Calculated properties

orthorhombic CaCu2O3 (space group Pmmn), F at the O position (F(O)) (4-fold site), 1 in 24 by SevenNet-0 (machine-learned potential) => substitution energy -1.00 eV